Calculated properties

Q: What does r²SCAN+rVV10 give for orthorhombic As₂GaK₂Rb (space group #72)?
A: The electron mass (along a) is 0.14 m_e, the electron mass (along c) is 0.17 m_e and the electron mass (along b) is 0.18 m_e.

Q: What does DFT-r2SCAN give for tetragonal MnPd$_{6}$Cu (space group P4/mmm)?
A: The volume is 14.5 Å³ per atom.

Q: What does r²SCAN+rVV10 give for BaSrIrCu (space group R3m)?
A: The colour CIELAB (L*) is 69, the colour CIELAB (a*) is 2, the colour CIELAB (b*) is -5 and the colour CIELAB (C*) is 6.

Task: estimate the DFT-r2SCAN result for cubic MgHfPdCu (space group F$\bar{4}$3m).
Answer: energy of formation -0.41 eV per atom

Q: What does r²SCAN+rVV10 give for LaSe2I2 (space group P-1)?
A: The nearest neighbours (Se–Se) is 2.27 Å, the nearest neighbours (La–Se) is 3.09 Å and the nearest neighbours (La–I) is 3.17 Å.

Q: What does DFT-r2SCAN give for tetragonal Zr$_{2}$MoB$_{2}$ (space group P4/mbm)?
A: The interband ε2 (3 eV) is 19 and the interband ε2 (5 eV) is 11.

Task: estimate the DFT-r2SCAN result for the Mössbauer signal from 119Sn nuclei in tetragonal LaRhCuSn$_{2}$ (space group P4/nmm).
Answer: mean isomer shift against CaSnO3 or SnO2 1.70 mm/s

Task: estimate the DFT-r2SCAN result for tetragonal ordered Ag$_{3}$In$_{0.5}$Ga$_{0.5}$ (space group P4/mmm).
Answer: interband ε2 (0.5 eV) 36, interband ε2 (0.75 eV) 26, interband ε2 (1 eV) 28, interband ε2 (1.25 eV) 24, interband ε2 (1.5 eV) 14 and interband ε2 (2 eV) 5.6